Calculated properties

According to harmonic transition-state theory on optB88-vdW//rev-vdW-DF2, the reaction Al(CH3)2* + NiCl2* → Al(CH3)2Cl* + NiCl* on Al/Ni-terminated NiAl(110) (remark: the same calculation in rev-vdW-DF2 missed its lab check on barriers; the saddle is only one stage's, and another may be higher; DFT didn't follow the whole path) has a log10 k_fwd (s⁻¹ per site, unit coverages) at 200 °C of 7.9, a log10 k_fwd (s⁻¹ per site, unit coverages) at 300 °C of 8.5, a log10 k_fwd (s⁻¹ per site, unit coverages) at 400 °C of 9.0 and a log10 kb (s⁻¹ per site, unit coverages) at 300 °C of 8.4. At the r2SCAN level, a Fe atom occupying a Si lattice site in 3C-SiC (q = +1, 1 unpaired spin) shows a shortest Fe–C distance around Fe (×4) of 1.89 Å and a spring constant along the Fe–C axis for each of the 4 nearest C atoms of 9.2 eV/Å².